DFT results

4H-SiC, substitutional boron on the carbon site neighboring a silicon vacancy, hk configuration, Si(h) and C(k) sites, total magnetic moment 0 μ_B for q = +3 and 1 μ_B for q = +2 / HSE (remark: it has rearranged away from the named sites; the spin is unsure; may be a broken-symmetry spin state; one charge is never the lowest (negative U)) / trap level E$_t$ − E$_v$ (3+/2+): 0.65 eV / trap depth E$_c$ − E$_t$ (3+/2+): 2.49 eV
rutile GeO$_2$ (space group P4$_2$/mnm, no. 136), substitutional mercury on the germanium site, ground-state structure at each charge state q / HSE (remark: not checked against measurements) / trap level E$_t$ − E$_v$ (0/-): 1.66 eV / pressure derivative of the (0/-1) level position above the valence-band maximum: 32 meV/GPa / pressure coefficient of the depth of the (0/-1) charge transition level below the conduction band edge: 21 meV/GPa